crystal	space group	case	functional	remark	Y 3d core-level shift relative to the same site in the perfect crystal [eV]	Y 3d BE shift referenced to the mean over Y sites in the pristine host [eV]	Y 3d BE shift due to initial-state effects, relative to the same lattice site in the pristine bulk [eV]	final-state contribution to the Y 3d core-level shift relative to the same site in the perfect crystal [eV]
cubic yttria	Ia3̄	H-vacancy pair (Hᵢ–V_O), charge -1, atom: Y with 5 O at 2.25 to 2.36 Å and 1 H at 2.28 Å, 2.3 Å from the defect	r2SCAN ΔSCF	such values missed their lab check, which had only other elements	-0.74	-0.66	-0.23	-0.51